First-principles data

- Ca₄Pd₂N (I4/mmm): r²SCAN CIELAB lightness 73, color coordinate a* 10, CIE 1976 b* coordinate 4, C* 10
- AcOsSi₂ (P2₁/m): r²SCAN CIELAB lightness 72, color coordinate a* 1, CIE 1976 b* coordinate 1, C* 1
- Y₂NiPtC (P4/mmm): r²SCAN CIELAB lightness 77, color coordinate a* -1, CIE 1976 b* coordinate 4, C* 4
- Hf3WAl8 (R3m): r²SCAN CIELAB lightness 79, color coordinate a* 0.00, CIE 1976 b* coordinate -1, C* 1
- BiHfGe₂O₈ (I-4m2): r²SCAN CIELAB lightness 45, color coordinate a* -1, CIE 1976 b* coordinate 3, C* 3
- La₆MgIn₅ (Cmmm): r²SCAN CIELAB lightness 81, color coordinate a* -4, CIE 1976 b* coordinate 0.00, C* 4
- Ba₂Sb (I4/mmm): r2SCAN+rVV10 CIELAB lightness 66, color coordinate a* -2, CIE 1976 b* coordinate 0.00, C* 2
- La₂Pt₄CuGe₃ (P-4m2): r²SCAN CIELAB lightness 74, color coordinate a* 0.00, CIE 1976 b* coordinate 1, C* 1
- TaMnFe2C (P4/mmm): r²SCAN CIELAB lightness 78, color coordinate a* 1, CIE 1976 b* coordinate 0.00, C* 1
- BiNiSe (P213): r²SCAN CIELAB lightness 77, color coordinate a* 0.00, CIE 1976 b* coordinate -3, C* 3
- Zr₆Ni₁₆Ga₇ (Fm-3m): r²SCAN CIELAB lightness 81, color coordinate a* 2, CIE 1976 b* coordinate 4, C* 4
- L12 AgAu₃: r²SCAN CIELAB lightness 88, color coordinate a* 9, CIE 1976 b* coordinate 32, C* 34
- Cr3Ge (Pm-3n): r²SCAN CIELAB lightness 78, color coordinate a* 1, CIE 1976 b* coordinate -1, C* 2
- Ca₂RhCu (Amm2): r²SCAN CIELAB lightness 78, color coordinate a* 0.00, CIE 1976 b* coordinate 5, C* 5
- Y₂ScInN (P4/mmm): r²SCAN CIELAB lightness 77, color coordinate a* 5, CIE 1976 b* coordinate 3, C* 6
- NiPdNbTe₃ (P2₁/m): r2SCAN+rVV10 CIELAB lightness 73, color coordinate a* -1, CIE 1976 b* coordinate -1, C* 1
- Pd₂TeSe₂ (P2₁/m): r²SCAN CIELAB lightness 80, color coordinate a* -1, CIE 1976 b* coordinate 5, C* 5
- Sr₂ScMg₃Sn₄ (P-4m2): r²SCAN CIELAB lightness 74, color coordinate a* -1, CIE 1976 b* coordinate -2, C* 2
- Ca₂Pd₃As₅ (Ibam): r²SCAN CIELAB lightness 75, color coordinate a* 1, CIE 1976 b* coordinate 4, C* 4
- ordered Nb₂In₀.₅Al₀.₅C (P-6m2): r²SCAN CIELAB lightness 73, color coordinate a* 0.00, CIE 1976 b* coordinate -3, C* 3
- Nb₄C₃N (P2/c): r²SCAN CIELAB lightness 82, color coordinate a* 2, CIE 1976 b* coordinate 21, C* 21
- AcMgZn₂In (I-4m2): r²SCAN CIELAB lightness 79, color coordinate a* 0.00, CIE 1976 b* coordinate -1, C* 1
- Rh₄Pt₂In₂B (I4/mmm): r²SCAN CIELAB lightness 84, color coordinate a* -4, CIE 1976 b* coordinate 4, C* 6
- RuBiAs (P21/c): r²SCAN CIELAB lightness 75, color coordinate a* 1, CIE 1976 b* coordinate -1, C* 2